{"compound": "TlPdCrF6", "space_group": "F-43m", "method": "r2SCAN+U fit to orders, mean field", "mean-field Curie temperature from energy mapping [K]": 224}
{"compound": "KCuCr2S4", "space_group": "C2", "system": "transition: Curie", "method": "r2SCAN fit to orders", "mean-field Curie temperature from energy mapping [K]": 176, "Curie–Weiss temperature Θ_CW from exchange parameters fitted to magnetic orderings [K]": 176, "spin-wave bandwidth (total-energy mapping method) [meV]": 51}